{"compound": "Nb2BP", "space_group": "P63/mmc", "method": "r2SCAN", "plasma frequency [eV]": 3.41, "rms Fermi velocity [×10⁵ m/s]": 4.80, "resistivity times mean free path [×10⁻¹⁶ Ω m²]": 21.8, "lowest plasma frequency [eV]": 2.90, "highest plasma frequency [eV]": 4.26, "resistivity times mean free path along best axis [×10⁻¹⁶ Ω m²]": 16.1}
{"compound": "C18H16BrS8", "space_group": "P-1", "method": "r2SCAN+rVV10", "plasma frequency [eV]": 0.78, "rms Fermi velocity [×10⁵ m/s]": 1.49, "resistivity times mean free path [×10⁻¹⁶ Ω m²]": 128, "lowest plasma frequency [eV]": 0.05, "highest plasma frequency [eV]": 1.15, "resistivity times mean free path along best axis [×10⁻¹⁶ Ω m²]": 64.2}
{"compound": "Ca2CePaP4", "space_group": "P2/m", "method": "r2SCAN", "plasma frequency [eV]": 0.82, "rms Fermi velocity [×10⁵ m/s]": 1.30, "resistivity times mean free path [×10⁻¹⁶ Ω m²]": 136, "lowest plasma frequency [eV]": 0.71, "highest plasma frequency [eV]": 0.90, "resistivity times mean free path along best axis [×10⁻¹⁶ Ω m²]": 111}
{"compound": "Cu3GeBr2F6", "space_group": "C2/m", "method": "r2SCAN+U", "plasma frequency [eV]": 0.82, "rms Fermi velocity [×10⁵ m/s]": 1.46, "resistivity times mean free path [×10⁻¹⁶ Ω m²]": 113, "lowest plasma frequency [eV]": 0.53, "highest plasma frequency [eV]": 1.02, "resistivity times mean free path along best axis [×10⁻¹⁶ Ω m²]": 78.3}
{"compound": "Cs2NaAu2", "space_group": "C2/c", "method": "r2SCAN", "plasma frequency [eV]": 2.01, "rms Fermi velocity [×10⁵ m/s]": 4.28, "resistivity times mean free path [×10⁻¹⁶ Ω m²]": 53.1, "lowest plasma frequency [eV]": 1.69, "highest plasma frequency [eV]": 2.37, "resistivity times mean free path along best axis [×10⁻¹⁶ Ω m²]": 39.8}
{"compound": "MgPdPtIn", "space_group": "F-43m", "method": "r2SCAN", "plasma frequency [eV]": 7.63, "rms Fermi velocity [×10⁵ m/s]": 10.3, "resistivity times mean free path [×10⁻¹⁶ Ω m²]": 8.84}
{"compound": "Nb6VSn", "space_group": "Pm-3", "method": "r2SCAN", "plasma frequency [eV]": 2.64, "rms Fermi velocity [×10⁵ m/s]": 2.74, "resistivity times mean free path [×10⁻¹⁶ Ω m²]": 21.6, "spin polarisation of current [%]": 6}
{"compound": "NbV2Fe3", "space_group": "P4/mmm", "method": "r2SCAN", "plasma frequency [eV]": 4.53, "rms Fermi velocity [×10⁵ m/s]": 3.73, "resistivity times mean free path [×10⁻¹⁶ Ω m²]": 9.59, "lowest plasma frequency [eV]": 3.24, "highest plasma frequency [eV]": 5.05, "resistivity times mean free path along best axis [×10⁻¹⁶ Ω m²]": 7.92}
{"compound": "ZrWAl", "space_group": "R-3m", "method": "r2SCAN", "plasma frequency [eV]": 2.13, "rms Fermi velocity [×10⁵ m/s]": 2.62, "resistivity times mean free path [×10⁻¹⁶ Ω m²]": 31.2, "lowest plasma frequency [eV]": 2.02, "highest plasma frequency [eV]": 2.18, "resistivity times mean free path along best axis [×10⁻¹⁶ Ω m²]": 29.5}
{"compound": "Ba5Mg4In4", "space_group": "I4/m", "method": "r2SCAN", "plasma frequency [eV]": 2.21, "rms Fermi velocity [×10⁵ m/s]": 2.97, "resistivity times mean free path [×10⁻¹⁶ Ω m²]": 32.6, "lowest plasma frequency [eV]": 1.98, "highest plasma frequency [eV]": 2.62, "resistivity times mean free path along best axis [×10⁻¹⁶ Ω m²]": 24.1}
{"compound": "Y3Sc7Ni4", "space_group": "C2/m", "method": "r2SCAN", "plasma frequency [eV]": 2.05, "rms Fermi velocity [×10⁵ m/s]": 2.22, "resistivity times mean free path [×10⁻¹⁶ Ω m²]": 27.1, "lowest plasma frequency [eV]": 1.36, "highest plasma frequency [eV]": 2.66, "resistivity times mean free path along best axis [×10⁻¹⁶ Ω m²]": 16.8}
{"compound": "Ca2IrGa", "space_group": "R3m", "method": "r2SCAN+rVV10", "plasma frequency [eV]": 3.89, "rms Fermi velocity [×10⁵ m/s]": 5.09, "resistivity times mean free path [×10⁻¹⁶ Ω m²]": 17.6, "lowest plasma frequency [eV]": 3.72, "highest plasma frequency [eV]": 3.98, "resistivity times mean free path along best axis [×10⁻¹⁶ Ω m²]": 17.4}
{"compound": "Ti2Nb3Zn3", "space_group": "Pmmm", "method": "r2SCAN", "plasma frequency [eV]": 3.41, "rms Fermi velocity [×10⁵ m/s]": 3.36, "resistivity times mean free path [×10⁻¹⁶ Ω m²]": 15.2, "lowest plasma frequency [eV]": 2.65, "highest plasma frequency [eV]": 4.10, "resistivity times mean free path along best axis [×10⁻¹⁶ Ω m²]": 10.3}
{"compound": "Sr3Cu6Ga5", "space_group": "Immm", "method": "r2SCAN", "plasma frequency [eV]": 4.23, "rms Fermi velocity [×10⁵ m/s]": 5.67, "resistivity times mean free path [×10⁻¹⁶ Ω m²]": 17.0, "lowest plasma frequency [eV]": 3.73, "highest plasma frequency [eV]": 4.50, "resistivity times mean free path along best axis [×10⁻¹⁶ Ω m²]": 14.4}
{"compound": "Sc2Zr4C3S3", "space_group": "C2/c", "method": "r2SCAN", "plasma frequency [eV]": 3.71, "rms Fermi velocity [×10⁵ m/s]": 4.69, "resistivity times mean free path [×10⁻¹⁶ Ω m²]": 17.6, "lowest plasma frequency [eV]": 1.06, "highest plasma frequency [eV]": 4.50, "resistivity times mean free path along best axis [×10⁻¹⁶ Ω m²]": 12.1}
{"compound": "Mg2Hf3Zn2", "space_group": "Cmmm", "method": "r2SCAN", "plasma frequency [eV]": 3.54, "rms Fermi velocity [×10⁵ m/s]": 3.81, "resistivity times mean free path [×10⁻¹⁶ Ω m²]": 17.1, "lowest plasma frequency [eV]": 2.69, "highest plasma frequency [eV]": 3.93, "resistivity times mean free path along best axis [×10⁻¹⁶ Ω m²]": 13.2}
{"compound": "Y2Pd3AgSi4", "space_group": "P-4m2", "method": "r2SCAN", "plasma frequency [eV]": 5.26, "rms Fermi velocity [×10⁵ m/s]": 7.65, "resistivity times mean free path [×10⁻¹⁶ Ω m²]": 13.8, "lowest plasma frequency [eV]": 4.26, "highest plasma frequency [eV]": 5.69, "resistivity times mean free path along best axis [×10⁻¹⁶ Ω m²]": 11.7}
{"compound": "MnNi4Pt", "space_group": "Cmmm", "method": "r2SCAN", "plasma frequency [eV]": 5.38, "rms Fermi velocity [×10⁵ m/s]": 4.47, "resistivity times mean free path [×10⁻¹⁶ Ω m²]": 10.1, "lowest plasma frequency [eV]": 5.34, "highest plasma frequency [eV]": 5.41, "resistivity times mean free path along best axis [×10⁻¹⁶ Ω m²]": 9.64}
{"compound": "Pt9InAl2", "space_group": "P4/mmm", "method": "r2SCAN", "plasma frequency [eV]": 4.28, "rms Fermi velocity [×10⁵ m/s]": 3.96, "resistivity times mean free path [×10⁻¹⁶ Ω m²]": 11.7, "lowest plasma frequency [eV]": 3.57, "highest plasma frequency [eV]": 4.59, "resistivity times mean free path along best axis [×10⁻¹⁶ Ω m²]": 10.2}
{"compound": "TmNi3Ga2", "space_group": "P6/mmm", "method": "r2SCAN", "plasma frequency [eV]": 4.19, "rms Fermi velocity [×10⁵ m/s]": 4.73, "resistivity times mean free path [×10⁻¹⁶ Ω m²]": 14.6, "lowest plasma frequency [eV]": 2.20, "highest plasma frequency [eV]": 6.56, "resistivity times mean free path along best axis [×10⁻¹⁶ Ω m²]": 6.40}
{"compound": "Ti3Zn2", "space_group": "I4/mmm", "method": "r2SCAN", "plasma frequency [eV]": 3.67, "rms Fermi velocity [×10⁵ m/s]": 3.19, "resistivity times mean free path [×10⁻¹⁶ Ω m²]": 13.1, "lowest plasma frequency [eV]": 2.29, "highest plasma frequency [eV]": 4.20, "resistivity times mean free path along best axis [×10⁻¹⁶ Ω m²]": 9.89}
{"compound": "Fe2Ni3Ir5", "space_group": "C2/m", "method": "r2SCAN", "plasma frequency [eV]": 2.82, "rms Fermi velocity [×10⁵ m/s]": 2.31, "resistivity times mean free path [×10⁻¹⁶ Ω m²]": 15.8, "lowest plasma frequency [eV]": 2.49, "highest plasma frequency [eV]": 3.26, "resistivity times mean free path along best axis [×10⁻¹⁶ Ω m²]": 11.8}
{"compound": "NiRh2Cu6", "space_group": "P-1", "method": "r2SCAN", "plasma frequency [eV]": 3.57, "rms Fermi velocity [×10⁵ m/s]": 3.23, "resistivity times mean free path [×10⁻¹⁶ Ω m²]": 14.2, "lowest plasma frequency [eV]": 2.64, "highest plasma frequency [eV]": 4.28, "resistivity times mean free path along best axis [×10⁻¹⁶ Ω m²]": 10.4}
{"compound": "Ag2SbTe3", "space_group": "Immm", "method": "r2SCAN+rVV10", "plasma frequency [eV]": 4.51, "rms Fermi velocity [×10⁵ m/s]": 6.43, "resistivity times mean free path [×10⁻¹⁶ Ω m²]": 16.4, "lowest plasma frequency [eV]": 3.86, "highest plasma frequency [eV]": 5.21, "resistivity times mean free path along best axis [×10⁻¹⁶ Ω m²]": 13.0}
{"compound": "Co2Ni6Cu3", "space_group": "R-3m", "method": "r2SCAN", "plasma frequency [eV]": 6.42, "rms Fermi velocity [×10⁵ m/s]": 4.72, "resistivity times mean free path [×10⁻¹⁶ Ω m²]": 6.54, "lowest plasma frequency [eV]": 5.05, "highest plasma frequency [eV]": 7.01, "resistivity times mean free path along best axis [×10⁻¹⁶ Ω m²]": 5.16}
{"compound": "Rb3Y2HfS6", "space_group": "C2/m", "method": "r2SCAN+rVV10", "plasma frequency [eV]": 2.13, "rms Fermi velocity [×10⁵ m/s]": 3.57, "resistivity times mean free path [×10⁻¹⁶ Ω m²]": 41.3, "lowest plasma frequency [eV]": 1.35, "highest plasma frequency [eV]": 2.44, "resistivity times mean free path along best axis [×10⁻¹⁶ Ω m²]": 31.9}
{"compound": "Ti5Co", "space_group": "Cmcm", "method": "r2SCAN", "plasma frequency [eV]": 2.55, "rms Fermi velocity [×10⁵ m/s]": 1.94, "resistivity times mean free path [×10⁻¹⁶ Ω m²]": 16.3, "lowest plasma frequency [eV]": 2.21, "highest plasma frequency [eV]": 2.84, "resistivity times mean free path along best axis [×10⁻¹⁶ Ω m²]": 14.4}
{"compound": "Ca3Ni4Zn4", "space_group": "I-43m", "method": "r2SCAN", "plasma frequency [eV]": 3.24, "rms Fermi velocity [×10⁵ m/s]": 3.00, "resistivity times mean free path [×10⁻¹⁶ Ω m²]": 16.8}
{"compound": "Zr2RhAu6", "space_group": "C2/m", "method": "r2SCAN", "plasma frequency [eV]": 3.51, "rms Fermi velocity [×10⁵ m/s]": 4.67, "resistivity times mean free path [×10⁻¹⁶ Ω m²]": 20.7, "lowest plasma frequency [eV]": 3.00, "highest plasma frequency [eV]": 4.03, "resistivity times mean free path along best axis [×10⁻¹⁶ Ω m²]": 17.2}
{"compound": "Nb9MoO25", "space_group": "C2", "method": "r2SCAN+U", "plasma frequency [eV]": 0.56, "rms Fermi velocity [×10⁵ m/s]": 1.00, "resistivity times mean free path [×10⁻¹⁶ Ω m²]": 208, "lowest plasma frequency [eV]": 0.38, "highest plasma frequency [eV]": 0.81, "resistivity times mean free path along best axis [×10⁻¹⁶ Ω m²]": 119}
{"compound": "Mg4Rh3Ag", "space_group": "R-3m", "method": "r2SCAN", "plasma frequency [eV]": 5.08, "rms Fermi velocity [×10⁵ m/s]": 6.16, "resistivity times mean free path [×10⁻¹⁶ Ω m²]": 13.7, "lowest plasma frequency [eV]": 4.94, "highest plasma frequency [eV]": 5.14, "resistivity times mean free path along best axis [×10⁻¹⁶ Ω m²]": 13.6}
{"compound": "SrAg4In4", "space_group": "I4/m", "method": "r2SCAN", "plasma frequency [eV]": 4.73, "rms Fermi velocity [×10⁵ m/s]": 7.93, "resistivity times mean free path [×10⁻¹⁶ Ω m²]": 18.4, "lowest plasma frequency [eV]": 4.22, "highest plasma frequency [eV]": 5.61, "resistivity times mean free path along best axis [×10⁻¹⁶ Ω m²]": 13.0}